Calculated properties

Calculations on an O atom (bonded to 1 In, 1 Ga and 1 Zn; 3.35 Å from the defect) at an O vacancy (charge 0; the missing O was bonded to 2 In and 2 Zn; nearest metals In at 1.4 Å, Zn at 1.8 Å, In at 2.4 Å, Zn at 2.8 Å and In at 3.8 Å) in InGaZnO4 in the amorphous phase with r2SCAN meta-GGA (remark: not checked against measurements; a learned potential made the glass; with the core hole its sign may differ) yield an initial-state O 1s binding-energy shift (relative to its element's mean in the defect-free film) of -0.69 eV and an initial-state O 1s binding-energy shift (relative to the same atom without the defect) of 0.04 eV.